{"compound": "MgRh₂Ge", "space_group": "P4/mmm", "method": "r2SCAN", "heat of formation [eV atom⁻¹]": -0.62}
{"compound": "LaRhIrGa₂", "space_group": "P4/nmm", "method": "r2SCAN", "ε_1 at 633 nm": 2.9, "imaginary dielectric function ε_2(633 nm)": 20}
{"compound": "La5Al2Sb", "space_group": "I4/mcm", "method": "r2SCAN", "single-crystal elastic constant C11 [GPa]": 72.3, "single-crystal elastic constant C12 [GPa]": 35.2, "single-crystal elastic constant C13 [GPa]": 39.6, "single-crystal elastic constant C33 [GPa]": 47.4, "single-crystal elastic constant C44 [GPa]": 27.2, "single-crystal elastic constant C66 [GPa]": 29.8}
{"compound": "ScZr2Zn", "space_group": "Cm", "method": "r2SCAN", "R at λ = 450 nm [%]": 56, "R at λ = 550 nm [%]": 57, "R at λ = 633 nm [%]": 56, "R at λ = 650 nm [%]": 57}